Computed values

* RhAl (space group Pm-3m), free-standing 1.05 nm thick (110) film, 5 atomic layers, with 8 Cl atoms/nm² adsorbed in an ordered layer on the top face, 300 K, current along [001]: RPBE on rescaled r2SCAN geometries (remark: not checked against measurements; the adsorbed atoms are so close that they probably repel and overlap) width-normalised ballistic conductance for a chemical potential shift of -0.2 eV 8.77 G₀/nm, width-normalised ballistic conductance for a chemical potential shift of -0.1 eV 8.18 G₀/nm, width-normalised ballistic conductance for a chemical potential shift of +0.1 eV 7.57 G₀/nm, width-normalised ballistic conductance for a chemical potential shift of +0.2 eV 6.74 G₀/nm
* molybdenum monophosphide (MoP) (space group P-6m2), freestanding 1.11-nm-thick (0001)-oriented thin film, 7 atomic planes, both outermost planes Mo, [1-100] transport at 300 K: PBEsol on rescaled r2SCAN geometries (remark: not checked against measurements) ballistic electrical conductance per unit transverse length 9.94 G₀/nm, specific ballistic conductance Gb/A 0.697 ×10¹⁵ S/m², Sharvin conductance per unit area relative to the bulk value 1.12, ratio of electrical conductivity to that of the bulk for a common constant relaxation time 0.564
* WC (space group P-6m2), free-standing 0.43 nm thick (0001) film, 3 atomic layers, both faces W-terminated, 300 K, current along [1-100]: PBEsol on rescaled r2SCAN geometries (remark: not checked against measurements; very sensitive to the Fermi level) ballistic electrical conductance per unit transverse length 3.54 G₀/nm, specific ballistic conductance Gb/A 0.646 ×10¹⁵ S/m², Sharvin conductance per unit area relative to the bulk value 2.13, ratio of electrical conductivity to that of the bulk for a common constant relaxation time 2.35
* copper (Cu) (space group Fm-3m), freestanding 0.62-nm-thick (111)-oriented thin film, 3 atomic planes, ordered array of 9 F adatoms per nm² on the upper surface, at 300 K, current flow in the [1-21] direction: DFT-r2SCAN (remark: not checked against measurements) width-normalised ballistic conductance for a chemical potential shift of -0.2 eV 7.61 G₀/nm, width-normalised ballistic conductance for a chemical potential shift of -0.1 eV 7.67 G₀/nm, width-normalised ballistic conductance for a chemical potential shift of +0.1 eV 7.56 G₀/nm, width-normalised ballistic conductance for a chemical potential shift of +0.2 eV 7.46 G₀/nm